DFT results

Calculations on MoCl5 adsorbed on a full inhibitor layer of isopropanol (bound by iPrOH → C3H7O* + ½ H2; 4.0 per nm²), less one molecule per cell, on W(110) (clean surface) (1.48 nm² supercell) with r2SCAN+rVV10 yield a closest Cl···W contact, Cl of the molecule to W of the surface of 2.44 Å, a closest Mo···W contact, Mo of the molecule to W of the surface of 2.59 Å, a Mo height of the precursor above the pristine layer's top heavy atom of -1.5 Å and a net QTAIM (Bader) charge of the adsorbed species of -2.06 e.